{"formula": "monoclinic ZrHf2ScC2N2", "sg": "No. 11", "xc": "r²SCAN", "net spin moment [μ_B/atom]": 0.0}
{"formula": "orthorhombic copper cobalt vanadium oxide CuCoVO4", "sg": "No. 63", "xc": "r2SCAN+U", "cell volume per atom [Å³/atom]": 11}